DFT results

When an O atom (bonded to 3 In and 1 Ga; 3.32 Å from the defect) at an O vacancy (charge +2; the missing O was bonded to 3 In; nearest metals In at 1.9 Å, In at 2.3 Å, In at 2.3 Å, Ga at 3.0 Å and Ga at 3.5 Å) in amorphous InGaZnO4 (cooled at 3 K/ps) is calculated with HSE06 on r2SCAN geometries (remark: such values missed their lab check; a learned potential made the glass), the C_Q (e²qQ/h) of ¹⁷O is 2.77 MHz.